Crystal	Case	Theory	Remark	Minimum Ga–As bond length [Å]	Maximum Ga–As bond length [Å]	Bond length between surface Ga and adsorbate Cl [Å]
bare GaAs(110)	surface Ga atom (bonded to 3 As, and to Cl of the adsorbate; 0.3 Å below the adsorbate-free surface's top heavy atom) beside the adsorbed product of the step HfCl4 → HfCl3* + Cl*, coverage 0.74 per nm²	r2SCAN+rVV10	the product may have lower forms	2.43	2.56	2.19